DFT results

1. a single Co adatom on Ru(0001) with Si in a quarter of its top layer: PBEsol (remark: the added element's arrangement is assumed) adatom–Ru bond length (shortest) at the lowest-barrier diffusion transition state 2.29 Å, transition-state height above the clean surface's topmost atom, for the lowest-barrier hop 1.76 Å, Bader charge at the saddle point for the most favorable hop 0.14 e, abs(ms) of the adatom from Hirshfeld partitioning, saddle point of the lowest-barrier hop 1.92 μB